Simulation summary

compound, symmetry, functional, result
InGa3P2Sb2, Cmm2, SG4, G_VRH 32.54 GPa; E_Hill 83.11 GPa; ν_VRH 0.277; empirically predicted hardness HV 4.913 GPa; polycrystalline longitudinal elastic wave velocity vl 4.518 km s⁻¹; vt (polycrystal) 2.509 km s⁻¹
Ga2BAs2Sb, P3m1, r²SCAN, G_VRH 49.19 GPa; E_Hill 121.3 GPa; elastic stiffness c11 140.3 GPa; elastic stiffness c12 45.98 GPa; elastic stiffness c13 29.15 GPa; elastic stiffness c33 194.9 GPa
Sb3Te3O, P63/m, MACE-MPA-0 (machine-learned potential), G_VRH 10.80 GPa; E_Hill 29.47 GPa; elastic stiffness c11 52.65 GPa; elastic stiffness c12 25.76 GPa; elastic stiffness c13 20.08 GPa; elastic stiffness c33 95.15 GPa
Ti4VC2N3, R3m, PET-OMat-S (machine-learned potential), G_VRH 170.1 GPa; E_Hill 418.4 GPa; elastic stiffness c11 477.7 GPa; elastic stiffness c12 145.5 GPa; elastic stiffness c13 152.6 GPa; elastic stiffness c33 469.8 GPa
Ba2Au3Al4As, P-4m2, PET-MAD-S 1.6 (machine-learned potential), G_VRH 31.79 GPa; E_Hill 82.62 GPa; elastic stiffness c11 111.5 GPa; elastic stiffness c12 38.36 GPa; elastic stiffness c13 53.24 GPa; elastic stiffness c33 105.3 GPa
YFe2NiGa4, R-3m, SevenNet-l3i5 (machine-learned potential), G_VRH 34.30 GPa; E_Hill 92.78 GPa; elastic stiffness c11 187.6 GPa; elastic stiffness c12 98.55 GPa; elastic stiffness c13 70.54 GPa; elastic stiffness c33 123.7 GPa
Ba2AgIn4Al3, P-4m2, PET-OMat-S (machine-learned potential), G_VRH 10.08 GPa; E_Hill 27.97 GPa; elastic stiffness c11 63.28 GPa; elastic stiffness c12 21.73 GPa; elastic stiffness c13 34.49 GPa; elastic stiffness c33 67.22 GPa
rhombohedral BiAlO3, R3c, MACE-MPA-0 (machine-learned potential), G_VRH 57.32 GPa; E_Hill 148.1 GPa; elastic stiffness c11 271.3 GPa; elastic stiffness c12 107.7 GPa; elastic stiffness c13 33.62 GPa; elastic stiffness c33 203.8 GPa